Calculated properties

C15 W2Hf(331) (Fd-3m) by r²SCAN → work function 3.80 eV
Mg4NiO5 (Fdd2) by r²SCAN+U → largest atomic moment 1.66 μB, magnetisation 0.00 T, lead of parallel spins over the best other order -23 meV per magnetic atom